Simulation summary

Task: estimate the rev-vdW-DF2//r²SCAN+rVV10 result for the reaction Al(CH3)3(g) + H* → Al(CH3)2* + CH4(g) (exchange with a surface group; the molecule's C atom bonds to the surface group's H atom, and the rest of the molecule stays on the surface) at a surface N adatom on H-passivated InN(0001) (2×2) surface with N adatoms (A = 1.30 nm² per surface cell) (remark: not checked against measurements).
Answer: activation energy from an intermediate 1.67 eV, transition state energy with respect to the isolated reactants -0.64 eV and backward barrier from an intermediate 1.26 eV

Q: What does PBE0-D3(BJ)//ωB97X-D3(BJ) give for the gas-phase protolysis Ni(CH2CHCH2)Cp + HN(CH3)2 → Ni(N(CH3)2)Cp + CH3CHCH2 (remark: the same calculation in ωB97M-V missed its lab check on activation energies)?
A: The enthalpy of the singlet transition state relative to the separated reactants at 298 K is 59.7 kJ mol⁻¹.

Task: estimate the r²SCAN result for tungsten at the gallium position (W_Ga) in zinc blende gallium(III) arsenide (M_tot = 2 μ_B at q = +1, M_tot = 1 μ_B at q = 0) (remark: the spin is unsure).
Answer: ΔQ (+1/0) 1.06 amu^½ Å and max. atomic displacement, +1/0 0.04 Å

Q: What does binary-encounter-Bethe (BEB) theory on Hartree-Fock orbitals with an ωB97M-V threshold give for gaseous GeMe2(OMe) (name: methoxodimethylgermanium) (remark: this method missed its lab check)?
A: The peak total electron-impact ionisation cross-section is 13.5 Å².